crystal & space group & system & theory & remark & total spin magnetic moment of the cell [μ_B] & highest spin magnetic moment among all atomic sites [μ_B] \\
\hline
wolframite-type NiMoO4 & P2/c & Nb substituting for Mo, 1 in 4 & DFT (PBEsol) & - & 7 & 1.340 \\
Ba1 Bi1 Br1 Ca1 & R$\bar{3}$m & neutral Br on the Bi site, calculated in a cell of 32 atoms & r2SCAN+D3(BJ)-ATM & - & 2 & 0.116 \\
Ba5Cr5O14 & P-3m1 & As substituting for O (2-fold site), 1 in 14 & TM & not the ground state & 10.99 & 2.703 \\
Ag2 K1 O4 V1 & I$\bar{4}$2m & neutral vanadium on the Ag site, calculated in a cell of 32 atoms & r2SCAN+rVV10 & - & 3.926 & 1.686 \\